First-principles data

| formula | space group | method | theoretical direct gap Eg^dir [eV] |
|---|---|---|---|
| AgCuInGaSe4 | I-4 | HSE | 1.03 |